Simulation summary

| Crystal | Case | Theory | Remark | Result |
|---|---|---|---|---|
| (0001)-oriented hexagonal La2O3 with a hydroxylated surface carrying 10.0 OH sites per nm² | surface O atom (bonded to 5 La; 3.3 Å below the adsorbate-free surface's top heavy atom) beside the adsorbed product of the step O-H* + AlMe3 → O-AlMe2* + CH4, surface coverage 0.83 nm⁻² | HSE06 ΔSCF on r2SCAN+rVV10 geometries | its lab check passed, but had no case like this; one of several forms of this termination; the surface is metastable, as it has a lower form; the substrate's O line converged slowly; the product may have lower forms; a little less sure, as it converged slowly | O 1s binding energy shift relative to the substrate peak -0.48 eV |
| non-crystalline Al2O3 layer over a non-crystalline In3GaZn2O8 underlayer | O atom (bonded to 1 Al at 1.86 Å and 2 In at 2.02 to 2.15 Å; 4.6 Å from the defect's centre; 0.6 Å into the amorphous In3GaZn2O8 from the interface) at an O vacancy (charge 0; 1.2 Å into the amorphous Al2O3 from the interface) in a stack | HSE06 ΔSCF | atoms' shifts narrowly missed their lab check; one small model of the interface | defect-induced shift in the O 1s binding energy of the same atom -0.02 eV |
| pristine Cu(100) | O atom (bonded to H and C) of intact adsorbed HCOOH, surface coverage 0.99 nm⁻² | RPBE ΔSCF on r2SCAN+rVV10 geometries | not checked against measurements | O 1s BE shift (adsorbate-free surface WF added, ref. O bound to H and C in HCOOH gas) -2.62 eV |
| dried amorphous SiO2 surface with strained, exposed Si and a free OH density of 1.4 nm⁻² | O atom (bonded to C and Si, and to Si of the surface) of intact adsorbed SiPh(OMe)3, surface coverage 0.69 nm⁻² | r2SCAN ΔSCF on r2SCAN+rVV10 geometries | not checked against measurements; one small patch, and a learned potential made the glass; the surface is metastable, as it has a lower form; at best metastable, as a reacted form is lower | core-level O 1s binding-energy shift (relative to O bonded to C and Si in gaseous SiPh(OMe)3) 2.18 eV; initial-state part of the O 1s shift (relative to O bonded to C and Si in gaseous SiPh(OMe)3) 3.22 eV; final-state (screening) part of the O 1s shift (relative to O bonded to C and Si in gaseous SiPh(OMe)3) -1.04 eV |
| amorphous oxide with a metal composition of In:Ga:Zn = 1:1:2 | O atom (of a hydroxyl; neighbours Ga at 1.87 Å (which has 4 O), In at 2.16 Å (5 O); H at 1.006 Å; 1.01 Å from the defect) at interstitial H (charge +1; as a hydroxyl; nearest metals Ga at 2.5 Å, Zn at 2.6 Å, Ga at 2.7 Å, In at 2.7 Å and In at 2.8 Å) | r2SCAN ΔSCF | a learned potential made the glass; includes a lasting rearrangement of the glass; without the cell's charged background, about 0.2 eV higher per unit of positive charge | core-electron binding energy shift ΔCEBE of O 1s from the O mean in the defect-free film 1.22 eV |
| amorphous Ga-Zn-O with Ga:Zn = 1:5 | hydroxyl's O at interstitial H (charge +1) | LAK ΔSCF on r2SCAN geometries | a learned potential made the glass; without the cell's charged background, about 0.2 eV higher per unit of positive charge; some sites include a lasting rearrangement of the glass | avg. ΔBE(O 1s) (28 sites, vs. mean O BE of the defect-free film) 1.61 eV; minimum ΔE_B(O 1s) over 28 sites, referenced to the mean for O in the defect-free film 0.62 eV; O 1s core-level binding energy shift relative to the O average in the defect-free film (maximum over 28 sites) 2.40 eV; ΔE_B(O 1s) averaged over the 5 sites with a first coordination shell of 1 Ga and 2 Zn, measured from the mean O value in the film without defects 2.14 eV; O 1s core-level shift (CLS) averaged over the 19 sites with 3 Zn as bonded neighbours and referenced to the mean O binding energy in the defect-free film 1.54 eV |
| TaN(001)/a-HfO2/TaN(001) (+4.8 O/nm²) | O atom (bonded to 1 Al at 1.78 Å and 2 Hf at 2.03 to 2.15 Å; bonded to the added Al; 1.7 Å into the amorphous HfO2 from the electrode's outer plane) at Al on Ta's site (in the electrode's outer plane) in a stack | LAK ΔSCF on r2SCAN geometries | atoms' shifts narrowly missed their lab check; one small model of the interface; the stack has a lower, rebuilt form | defect-induced shift in the O 1s binding energy of the same atom 0.09 eV |
| Si0.75Ge0.25(001) channel strained to Si with HfO2/SiO2 as gate dielectric | O atom (bonded to 2 Si at 1.61 to 1.63 Å with an angle of 143°; 4.8 Å from the defect's centre; 1.1 Å into the amorphous SiO2 from the Si0.75Ge0.25/SiO2 interface at the channel's upper face) at a Si vacancy with added 3 H (charge 0; spin moment 1 μB; 2.9 Å into the Si0.75Ge0.25 from the Si0.75Ge0.25/SiO2 interface at the channel's upper face) in a stack | r2SCAN ΔSCF on HSE06 geometries | atoms' shifts narrowly missed their lab check; one small model of the interface; the alloy is an ordered stand-in; the mean of any spin-split line | O 1s binding energy shift with respect to the average peak position within the amorphous SiO2 on top of the channel without the defect -0.50 eV |